Simulation summary

r²SCAN with HSE06 band edges predicts that interstitial Pd in rhombohedral YOF (space group R-3m) (remark: a lower state may be missing) has a zero phonon line (electron capture at charge +1) of 3.36 eV, a relaxation energy (electron capture at charge +1) of 1.10 eV, a mean phonon energy (electron capture at charge +1) of 57 meV, a lower bound on the Huang Rhys factor (electron capture at charge +1) of 19.2, a classical barrier to nonradiative capture (electron capture at charge +1) of 1.16 eV and an emission width at 300 K (electron capture at charge +1) of 0.66 eV.

DD-RSH-CAM predicts that the Mn_i defect in MgZnSe2 (space group No. 115) (ordered alloy) (remark: a lower state may be missing; this method missed its lab check on levels) has a zero phonon line (hole capture at charge +1) of 3.01 eV, a relaxation energy (hole capture at charge +1) of 1.08 eV, a mean phonon energy (hole capture at charge +1) of 20 meV, a lower bound on the Huang Rhys factor (hole capture at charge +1) of 53.9, a classical barrier to nonradiative capture (hole capture at charge +1) of 0.87 eV and an emission peak if radiative (hole capture at charge +1) of 1.93 eV.

DFT-HSE06 predicts that Pt on Al's site in Ga7AlAs8 (space group F-43m) (an ordered alloy) has a zero phonon line (hole capture at charge -1) of 0.74 eV, a relaxation energy (hole capture at charge -1) of 0.11 eV, a mean phonon energy (hole capture at charge -1) of 23 meV, a lower bound on the Huang Rhys factor (hole capture at charge -1) of 4.8, a classical barrier to nonradiative capture (hole capture at charge -1) of 0.89 eV and an emission peak if radiative (hole capture at charge -1) of 0.63 eV.

DFT-HSE06 predicts that Re on Al's site in zinc-blende AlAs (space group F-43m) has a zero phonon line (electron capture at charge +1) of 1.35 eV, a relaxation energy (electron capture at charge +1) of 0.10 eV, an emission peak if radiative (electron capture at charge +1) of 1.24 eV and an emission width at 300 K (electron capture at charge +1) of 0.17 eV.

DD-RSH-CAM predicts that the K_Ga defect in zinc-blende GaP (space group No. 216) has a zero phonon line (hole capture at charge -2) of 1.30 eV, a relaxation energy (hole capture at charge -2) of 0.38 eV, a mean phonon energy (hole capture at charge -2) of 23 meV, a lower bound on the Huang Rhys factor (hole capture at charge -2) of 16.6, a classical barrier to nonradiative capture (hole capture at charge -2) of 0.55 eV and an emission peak if radiative (hole capture at charge -2) of 0.92 eV.

DD-RSH-CAM predicts that the Mn_Ba defect in tetragonal BaTiO3 (remark: the perfect host is probably unstable at 0 K; this method missed its lab check on levels) has a zero phonon line (hole capture at charge 0) of 2.25 eV, a relaxation energy (hole capture at charge 0) of 1.94 eV, a mean phonon energy (hole capture at charge 0) of 37 meV, a lower bound on the Huang Rhys factor (hole capture at charge 0) of 52.1 and a classical barrier to nonradiative capture (hole capture at charge 0) of 0.01 eV.

DD-RSH-CAM gives the Au_i defect in CaF2 (space group No. 225) (remark: a lower state may be missing; the guest may have taken a host atom's site; this method missed its lab check on levels) a zero phonon line (electron capture at charge +2) of 8.21 eV, a relaxation energy (electron capture at charge +2) of 3.48 eV, an emission peak if radiative (electron capture at charge +2) of 4.73 eV and an emission width at 300 K (electron capture at charge +2) of 1.13 eV.

DD-RSH-CAM gives the Ru_i defect in InAlP2 (space group No. 115) (remark: a lower state may be missing; this method missed its lab check on levels) a zero phonon line (electron capture at charge +1) of 1.36 eV, a relaxation energy (electron capture at charge +1) of 0.30 eV, a mean phonon energy (electron capture at charge +1) of 28 meV, a lower bound on the Huang Rhys factor (electron capture at charge +1) of 10.6, a classical barrier to nonradiative capture (electron capture at charge +1) of 0.94 eV and an emission peak if radiative (electron capture at charge +1) of 1.06 eV.

DFT-HSE06 predicts that the Ru_Al defect in Al7BN8 (space group No. 8) (chemically ordered alloy, 4b site, 4 N neighbors, mean bond length 1.90 Å) has a zero phonon line (electron capture at charge +1) of 2.75 eV, a relaxation energy (electron capture at charge +1) of 0.90 eV, a mean phonon energy (electron capture at charge +1) of 82 meV, a lower bound on the Huang Rhys factor (electron capture at charge +1) of 11.0, a classical barrier to nonradiative capture (electron capture at charge +1) of 0.95 eV and an emission peak if radiative (electron capture at charge +1) of 1.85 eV.

DD-RSH-CAM predicts that the Ag_Ga defect in Ga3AlP4 (space group No. 215) (ordered alloy) has a zero phonon line (electron capture at charge -1) of 1.30 eV, a relaxation energy (electron capture at charge -1) of 0.18 eV, a mean phonon energy (electron capture at charge -1) of 33 meV, a lower bound on the Huang Rhys factor (electron capture at charge -1) of 5.5, a classical barrier to nonradiative capture (electron capture at charge -1) of 1.77 eV and an emission peak if radiative (electron capture at charge -1) of 1.12 eV.

DFT-HSE06 predicts that Cr on Al's site in Al2SbAs (space group P-4m2) (an ordered alloy) (remark: this method missed its lab check on levels) has a zero phonon line (hole capture at charge -1) of 0.79 eV, a relaxation energy (hole capture at charge -1) of 0.18 eV, a mean phonon energy (hole capture at charge -1) of 27 meV, a lower bound on the Huang Rhys factor (hole capture at charge -1) of 6.7, a classical barrier to nonradiative capture (hole capture at charge -1) of 0.52 eV and an emission peak if radiative (hole capture at charge -1) of 0.61 eV.

r²SCAN with HSE06 band edges gives the Ar_i defect in cubic SrTiO3 (space group No. 221) (remark: the carriers may be the host's own; a lower state may be missing; the guest may have taken a host atom's site) a zero phonon line (electron capture at charge +1) of 1.92 eV, a relaxation energy (electron capture at charge +1) of 1.64 eV, a mean phonon energy (electron capture at charge +1) of 70 meV, a lower bound on the Huang Rhys factor (electron capture at charge +1) of 23.2 and a classical barrier to nonradiative capture (electron capture at charge +1) of 0.01 eV.

DD-RSH-CAM gives Rh on Zn's site in Zn4SeS3 (space group P-43m) (an ordered alloy) a zero phonon line (hole capture at charge -1) of 2.62 eV, a relaxation energy (hole capture at charge -1) of 0.45 eV, a mean phonon energy (hole capture at charge -1) of 23 meV, a lower bound on the Huang Rhys factor (hole capture at charge -1) of 19.3, a classical barrier to nonradiative capture (hole capture at charge -1) of 2.59 eV and an emission peak if radiative (hole capture at charge -1) of 2.17 eV.

DD-RSH-CAM gives the Sb_Te defect in Mg3CdTe4 (space group No. 215) (ordered alloy) (remark: this method missed its lab check on levels) a zero phonon line (electron capture at charge 0) of 2.13 eV, a relaxation energy (electron capture at charge 0) of 0.45 eV, a mean phonon energy (electron capture at charge 0) of 25 meV, a lower bound on the Huang Rhys factor (electron capture at charge 0) of 18.3, a classical barrier to nonradiative capture (electron capture at charge 0) of 1.57 eV and an emission peak if radiative (electron capture at charge 0) of 1.68 eV.